{"formula": "tetragonal Pb3O2(OH)2", "sg": "P-42_1c", "case": "gap: HSE06, wavelength: 589, thickness: 500", "xc": "r2SCAN with spin-orbit coupling, by independent particles and with the shift to HSE06's gap, at 589 nm", "refractive index at 589 nm including spin-orbit coupling (for photon energies below the direct gap)": 2.30, "birefringence at 589 nm (if below the direct band gap, with SOC)": 0.047}